Calculated properties

a fit to the RPA's screening (on r²SCAN's bands) gives BiRbO2 in Pbcm an inverse screening radius of 1.25 Å⁻¹. a fit to the RPA's screening (on r²SCAN's bands) gives Ca4Sb2S in I-42d an inverse screening radius of 1.19 Å⁻¹. a fit to the RPA's screening (on r²SCAN's bands) predicts that Cd7MgTe8 in F-43m has an inverse screening radius of 1.12 Å⁻¹. a fit to the RPA's screening (on r²SCAN's bands) gives MgCN2 in I-42d an inverse screening radius of 1.53 Å⁻¹. a fit to the RPA's screening (on r²SCAN's bands) gives Hf3TeS5 in P31m an inverse screening radius of 1.26 Å⁻¹. a fit to the RPA's screening (on r²SCAN's bands) predicts that Zr5Mg2O12 in P-1 has an inverse screening radius of 1.43 Å⁻¹. a fit to the RPA's screening (on r²SCAN's bands) gives ZnGe4Te5 in P3m1 an inverse screening radius of 1.18 Å⁻¹. a fit to the RPA's screening (on r²SCAN's bands) gives Cd4SeS3 in P-43m an inverse screening radius of 1.21 Å⁻¹. a fit to the RPA's screening (on r²SCAN's bands) predicts that beryllium oxide (BeO) in F-43m has an inverse screening radius of 1.54 Å⁻¹. a fit to the RPA's screening (on r²SCAN's bands) predicts that BaNaBr3 in Pnma has an inverse screening radius of 1.20 Å⁻¹. a fit to the RPA's screening (on r²SCAN's bands) gives Sr3ScRhO6 in R-3c an inverse screening radius of 1.43 Å⁻¹. a fit to the RPA's screening (on r²SCAN's bands) gives Ga2MgGeN4 in Pmn21 an inverse screening radius of 1.39 Å⁻¹. a fit to the RPA's screening (on r²SCAN's bands) gives Au2HgAsP in Cmc21 an inverse screening radius of 1.26 Å⁻¹. a fit to the RPA's screening (on r²SCAN's bands) predicts that ZnMgGe2As4 in P2221 has an inverse screening radius of 1.17 Å⁻¹. a fit to the RPA's screening (on r²SCAN's bands) predicts that CdAgBS3 in Cc has an inverse screening radius of 1.30 Å⁻¹. a fit to the RPA's screening (on r²SCAN's bands) gives chalcopyrite silver indium selenide in I-42d an inverse screening radius of 1.17 Å⁻¹. a fit to the RPA's screening (on r²SCAN's bands) predicts that GeOsS in Pmn21 has an inverse screening radius of 1.44 Å⁻¹. a fit to the RPA's screening (on r²SCAN's bands) gives AlF3 in Im-3 an inverse screening radius of 1.49 Å⁻¹. a fit to the RPA's screening (on r²SCAN's bands) gives Hf3Sr2O8 in C2/m an inverse screening radius of 1.39 Å⁻¹. a fit to the RPA's screening (on r²SCAN's bands) gives PZT 50/50 (Pb2ZrTiO6) in I4mm an inverse screening radius of 1.38 Å⁻¹. a fit to the RPA's screening (on r²SCAN's bands) gives NaBeB3O6 in Pna21 an inverse screening radius of 1.39 Å⁻¹. a fit to the RPA's screening (on r²SCAN's bands) predicts that Ga7AsN6 in R3 has an inverse screening radius of 1.37 Å⁻¹. a fit to the RPA's screening (on r²SCAN's bands) predicts that TlLaS2 in R-3m has an inverse screening radius of 1.23 Å⁻¹. a fit to the RPA's screening (on r²SCAN's bands) predicts that rhombohedral yttrium oxyfluoride in R-3m has an inverse screening radius of 1.46 Å⁻¹.